First-principles data

amorphous InGaZnO4 with 6.9 OH per nm², band of the Ga-O stretch of O bonded to Ga and Si (one mode per cell) at the reacting site before the step O-H* + O-SiH2(NHtBu)* → (O)2SiH2* + tBuNH2 (earlier: SiH2(NHtBu)2 binds at O-H and loses NHtBu as tBuNH2), 1.2 nm² cell | rev-vdW-DF2 (remark: one small patch, and a learned potential made the glass) | mean length of the stretching bonds: 1.805 Å
amorphous SiO2 with 4.1 OH/nm², band of the Si-O stretch of OH bonded to Si (mixed with the bend of OH bonded to Si; motion of the slab's own bonds; the higher in wavenumber of 2 such; one mode per cell) at the reacting site before the step O-H* + SiMe3(NEt2) → O-SiMe2(NEt2)* + CH4, cell covering 1.5 square nanometres | DFT-PBEsol (remark: one small patch, and a learned potential made the glass) | mean length of the stretching bonds: 1.602 Å
bare Ru(0001), band of the Ru-Ti stretch of Ti bonded to three Cl and Ru (mixed with the Ti-Cl stretch of Cl bonded to two Ru and Ti; one mode per cell) at the reacting site after the step TiCl4 → TiCl3* + Cl*, 1.0 nm² cell | rev-vdW-DF2 (remark: the product may have lower forms) | mean length of the stretching bonds: 2.203 Å
bare iridium (111) substrate, band of the antisymmetric C-H stretch of CH3 bonded to C (2 modes per cell) at the reacting site after the step Ru(EtCp)2 → C14H17Ru* + H* (Ru(EtCp)2 dissociates at a C-H bond of an ethyl's CH3), cell covering 1.0 square nanometres | r2SCAN+rVV10 (remark: the product may have lower forms) | mean length of the stretching bonds: 1.095 Å | Cartesian force constant between the bond's two atoms (along the bond): 29.4 eV/Å²
OH-covered monoclinic HfO2(-111) (2.3 terminal OH nm⁻², 2.3 bridging OH nm⁻²), band of the C-H stretch of CH2 bonded to C and Ga (mixed with the C-H stretch of CH3 bonded to C; the higher in wavenumber of 2 such; one mode per cell) at the reacting site after the step O-H* + GaEt3 → O-GaEt2* + C2H6, cell covering 1.3 square nanometres | DFT-PBEsol (remark: the product may have lower forms) | mean length of the stretching bonds: 1.106 Å
bare Si(100), with buckled dimers (p(2×2)), band of the C-H stretch of CH bonded to two C and Hf (5 modes per cell) at the reacting site after the step HfCp(NMe2)3 → Hf(C5H5)(NMe2)2* + NMe2*, 1.2 nm² cell | rev-vdW-DF2 (remark: the product may have lower forms) | mean length of the stretching bonds: 1.091 Å
AlN(10-10) slab with a single H adsorbed on every top-layer N and a single OH on every top-layer Al, band of the C-H stretch of CH3 bonded to N (the 3rd highest in wavenumber of 3 such; one mode per cell) at the reacting site after the step O-H* + Hf(NMe2)4 → O-Hf(NMe2)3* + HNMe2, cell covering 0.9 square nanometres | DFT-PBEsol (remark: the product may have lower forms) | mean length of the stretching bonds: 1.115 Å
hydroxylated β-Ga2O3(010) (5.8 terminal OH/nm², 5.8 bridging OH/nm²), band of the Ga-O stretch of OH bonded to Ga (mixed with the antisymmetric Ga-O stretch of OH bonded to two Ga; the 3rd highest in wavenumber of 3 such; 2 modes per cell), cell covering 1.4 square nanometres | DFT-PBEsol | mean length of the stretching bonds: 1.927 Å
hydroxylated α-Al2O3(0001) slab bearing 15.3 bridging OH per square nanometer of surface, band of the O-H stretch of hydrogen-bonded OH bonded to two Al (the higher in wavenumber of 2 such; one mode per cell) at the reacting site before the step O-SiMe3* + TiCl4 → O-TiCl3* + SiMe3Cl (earlier: SiMe3(NMe2) binds at O-H and loses NMe2 as HNMe2), cell covering 1.4 square nanometres | r2SCAN+rVV10 | mean length of the stretching bonds: 0.956 Å | Cartesian force constant between the bond's two atoms (along the bond): 50.2 eV/Å² | hydrogen-bond length from H to C: 2.00 Å
(0001)-oriented β-Si3N4 with 6.0 NH2 and 6.0 NH surface species per nm², band of the antisymmetric C-H stretch of CH3 bonded to C (4 modes per cell) at the reacting site before the step N-Hf(NH2)(NEtMe)2* + NH3 → N-Hf(NH2)2(NEtMe)* + HNEtMe (earlier: Hf(NEtMe)4 binds at N-H and loses NEtMe as HNEtMe, then NH3 replaces the grafted group's NEtMe with NH2, releasing HNEtMe), cell covering 1.5 square nanometres | rev-vdW-DF2 | mean length of the stretching bonds: 1.103 Å
bare wurtzite ZnO(10-10), band of the symmetric Mo-O stretch of O bonded to Mo and three Zn (mixed with the Zn-O stretch of O bonded to Mo and three Zn; one mode per cell) at the reacting site after the step MoO2Cl2 → MoO2Cl* + Cl*, cell covering 1.3 square nanometres | DFT-PBEsol (remark: the product may have lower forms) | mean length of the stretching bonds: 1.981 Å
bare molybdenum (110) substrate, band of the symmetric C-H stretch of CH3 bonded to three Mo (one mode per cell) at the reacting site after the step AlMe3 → AlMe2* + Me*, cell covering 1.1 square nanometres | DFT-PBEsol (remark: the product may have lower forms) | mean length of the stretching bonds: 1.136 Å